| compound | system | method | remark | largest free energy barrier at 25 °C measured from the reactants or any preceding minimum [kJ mol⁻¹] | log10(k_Eyring/s⁻¹) per bond at 25 °C with 1 mol/L etchant |
|---|---|---|---|---|---|
| zirconium silicate model compound Si(OH)3-OZr(OH)3 undergoing Si–O cleavage by HF2⁻ in aqueous medium | 3 added explicit waters, c(etchant) = 1 mol/L, along the associative path | r2SCAN-D4/SMD//B3LYP-D4 | this method missed its lab check; the metal has fewer neighbors than in many solids, so may react far more easily than its film; the metal may hold too few waters; forms with a further bridge, which can be much lower, were left out | 47.0 | 4.6 |